BeZnTeS in Pm by r²SCAN → average electron effective mass 0.30 mₑ
RbCdIrBrCl5 in P1, no. 1 by r²SCAN → frequency of the highest optical mode at Γ in the computed cell 317.1 cm^-1, mixing enthalpy with respect to P312 RbCdIrCl6 and P312 RbCdIrBr6 -0.761 meV atom⁻¹
Bi2Si2O7 in C2/m, no. 12, 12 GPa by optB88-vdW → volume 12 Å³ per atom
ZnAlAsSe in R3m, no. 160 by r²SCAN → orientationally averaged effective hole mass (harmonic average) 0.283 mₑ
Al6PAs4Sb in P3m1, no. 156 by PBEsol (remark: without LO-TO splitting) → highest Γ-point phonon frequency 426 cm^-1
tetragonal PbTiO3, +1% axial strain in the [100] direction by HSE06 → computed electronic band gap 3.0 eV
GePtO4 in I4_1md, no. 109 by r²SCAN → orientationally averaged effective hole mass (harmonic average) 1.836 mₑ
Al2Te3 in I4_1md, no. 109 by AK13 → computed electronic band gap 2.7 eV; vs observed: Al2Te3 (hexagonal, P63mc): band gap 2.3 eV